Computed values

formula	space group	case	method	result
La₆PtSe₅	C2/m, no. 12	-	r²SCAN	unit cell dimension a 7.514 Å; lattice constant b 12.96 Å; c-axis lattice parameter 7.491 Å; D_calc 6.878 g/cm3; mean distance to the closest neighbouring atom 3.015 Å; angle between the a and c axes of the conventional cell 109.6 deg
MgTaIr2	P4/mmm	(110) surface, 8.5 Å film	r2SCAN+rVV10	density of electronic states g(E) within roughly 0.2 eV on either side of the Fermi level 0.567 states/eV per atom
GeNiPd₅Si₂	Amm2, no. 38	(010) surface plane, 16.9 Å thick	PBEsol	surface energy per unit area 1.69 J m⁻²
V4InAlC2	P-6m2	-	r²SCAN	unit cell dimension a 2.949 Å; c-axis lattice parameter 13.33 Å